U2Co3Si(10-10) (space group P63/mmc, #194), d_slab = 4.4 Å; LDA (remark: doubtful: it includes the strain energy of another functional's geometry); γ_surf: 2.73 J/m²
Ba4Fe3PbO12 (space group Im-3m, #229), Sr_{Ba} defect, 1 out of 8; r2SCAN (remark: doubtful); spin polarisation in the vicinity of the Fermi level: 71.23 %
Ca4Zn4As3PH4 (space group Cm, #8); PBEsol; E_form: -0.69 eV atom⁻¹
Y2Pt2Bi(100) (space group P4/mbm, #127), d_slab = 11.8 Å; HSE06; calculated bandgap energy: 0.00 eV
PdNi2B (space group Cmcm); PBEsol; N(E) within ~0.2 eV of EF: 0.639 states/eV per atom; shear modulus (VRH average): 62.34 GPa; E_VRH: 171.9 GPa; ν_VRH: 0.379; polycrystalline longitudinal sound velocity: 5.771 km s⁻¹; aggregate shear-wave velocity VS: 2.548 km s⁻¹
Mn2Rh3Ge (space group P-3m1, #164), neutral Rh_{Ge} defect, 36 atoms/cell; HSE06; N(E) within ~0.4 eV of EF: 0.261 states/eV per atom; spin polarisation in the vicinity of the Fermi level: 9.50 %; net spin magnetisation per cell: 58.75 Bohr magnetons; max. atomic spin moment ms: 4.175 Bohr magnetons
RuIr5 (space group Cmmm), (100) surface, 7.6 Å film; rMS-RPBEl; electron work function: 5.42 eV
HfZr3C2N2 (space group C2/m, #12); SOGGA; N(E) within ~0.4 eV of EF: 0.276 states/eV per atom
MgBeSe2 (space group P3m1); GLLB-SC; calculated bandgap energy: 4.66 eV
RbBeI3(001) (space group C2/m, #12), d_slab = 18.0 Å; MS1; calculated bandgap energy: 4.80 eV
Sr2MgSb2 (space group Cmc21, #36); HSE06; average electron effective mass: 0.29 m0
Ca2Nb2O7 (space group Fd-3m); PBEsol; calculated max. energy gap near EF: 1.710 eV; calculated energy gap between occupied and unoccupied states: 1.710 eV; vs observed: Ca2Nb2O7 (phase not stated): band gap 4.3 eV (powder)
Sc2Pd2Ge (space group C2/c, #15); PBEsol; N(E) within ~0.4 eV of EF: 0.571 states/eV per atom
BaRh2Zn (space group R-3m, #166); HISS; N(E) within ~0.4 eV of EF: 0.299 states/eV per atom
InGa3Al2As6 (space group P1, #1), neutral V_{As} defect (site 3 of 6), 24-atom host supercell, chemical potentials taken from the elemental phases; vdW-DF2 (remark: doubtful: it includes the strain energy of another functional's geometry); E_f: 2.17 eV
AgCuGeSe3 (space group Cc); HSE06 (remark: doubtful: it includes the strain energy of another functional's geometry); E_form: -0.31 eV atom⁻¹
Sr5Sn3 (space group Fmmm), Si substituting for Sn (8-fold site), 1 in 12; PBEsol+D3(BJ) (remark: doubtful: it includes the strain energy of another functional's geometry); substitution energy E_sub: 1.18 eV
CaVGe3(10-10) (space group P63/mmc, #194), d_slab = 5.3 Å; HISS (remark: doubtful: it includes the strain energy of another functional's geometry); γ_surf: 1.01 J/m²
Pd4Te (space group P-421c), (110) surface, 7.6 Å film; r2SCAN; nearest-neighbor distance averaged over all atoms: 2.588 Å; extent of the slab's atomic coordinates along the surface normal: 6.466 Å; minimum atomic pair distance r_min: 2.536 Å
In3Ga3As4Sb2 (space group Pm, #6), Se_{As} defect (site 4 of 4), 1 out of 8; PBEsol (remark: doubtful); substitution energy E_sub: -0.13 eV
Ti6Bi2As (space group P31m), neutral Bi vacancy, 27-atom cell; HSE06; N(E) within ~0.4 eV of EF: 0.595 states/eV per atom
Rb3CoH6 (space group Fm-3m, #225), neutral V_{Co} defect, 40 atoms/cell; HSE06; calculated max. energy gap near EF: 3.884 eV; calculated energy gap between occupied and unoccupied states: 0.000 eV
hcp calcium(0001), d_slab = 12.8 Å; r2SCAN (remark: doubtful); N(E) within ~0.2 eV of EF: 1.288 states/eV per atom
Rb2CuAuI2Br4 (space group Fmmm); LDA (remark: doubtful: it includes the strain energy of another functional's geometry); excess enthalpy over a mechanical mixture of I4/mmm Rb2CuAuI6 and I4/mmm Rb2CuAuBr6: -2.686 meV/atom